DFT results

Formula & Space group & System & experiment & Method & Remark & Result \\
\hline
SrCaScAgTe$_{4}$ & #10 & - & - & PBE0 & doubtful: it includes the strain energy of another functional's geometry & enthalpy of mixing ΔH$_{mix}$ from the P2/m end members Ca$_{2}$ScAgTe$_{4}$ and Sr$_{2}$ScAgTe$_{4}$ -15.24 meV atom⁻¹ \\
Cd$_{2}$Hg$_{2}$Se$_{3}$Te & #160 & Br at the Te position, 1 out of 4 & - & HSE & - & calculated largest gap near E$_{F}$ 0.264 eV; calculated energy gap between occupied and unoccupied states 0.000 eV \\
La$_{3}$CoAl$_{3}$Si$_{2}$ & #189 & (10$\bar{1}$0) face, d$_{slab}$ = 18.4 Å & - & HSE & doubtful: it includes the strain energy of another functional's geometry & E$_{surf}$ 1.1 J/m2 \\
La$_{2}$AlSi & #11 & (100) face, d$_{slab}$ = 17.5 Å & - & r2SCAN+D4 & - & E$_{surf}$ 1.2 J/m2 \\
Mg$_{3}$Zn$_{4}$Se$_{7}$ & #160 & - & - & HSE & - & calculated largest gap near E$_{F}$ 2.550 eV; calculated energy gap between occupied and unoccupied states 2.550 eV \\
YScIr & #62 & (001) face, d$_{slab}$ = 12.8 Å & - & r²SCAN & - & electron work function 3.0 eV \\
Ba$_{3}$Sr$_{3}$Sn$_{2}$O$_{2}$ & #166 & - & - & MACE-MPA-0 (machine-learned potential) & - & bulk modulus B 45 GPa \\
PbSnSe$_{2}$ & #129 & - & - & GGA-PBEsol & - & volume per atom 27 Å³/atom \\
CuS & #216 & - & CuS (covellite, P63/mmc): density = 4.6 g/cm³; CuS (zincblende, F-43m): a = 5.387 Å (film, electron diffraction) & r²SCAN & - & lattice parameter a 5.165 angstrom; mass per unit volume 4.608 g/cc; mean NN distance 2.237 angstrom; mean nearest-neighbour (NN) distance of copper for a coordination number of 4 2.237 angstrom \\
Fe$_{3}$Pt$_{2}$ & #139 & (001) face, d$_{slab}$ = 9.2 Å & - & GGA-PBEsol & - & magnetic moment per atom 1.9 μB per atom \\
Ti$_{5}$Ni$_{3}$ & #123 & (110) face, d$_{slab}$ = 8.4 Å & - & r²SCAN & - & electronic density of states near the Fermi level (within about 0.2 eV) 1.003 states/eV per atom \\
ζ-Fe2N-type W$_{2}$C & - & - & - & LDA & - & electronic density of states near the Fermi level (within about 0.4 eV) 0.484 states/eV per atom \\